Calculated properties

The etch step (*Ge)2GeI2 → the surface without it + GeI2(g) (GeI2 leaving; once the site has reacted with 1 HI) on Ge(111) with one H on each top Ge atom (1.25 nm^2 surface supercell) was studied in HSE06-D3(BJ)//r2SCAN+rVV10 (remark: r2SCAN+rVV10 missed its lab check on barriers; the product is barely a minimum; the saddle may be that of another motion), where its reverse barrier from the adsorbed products equals 0.00 eV.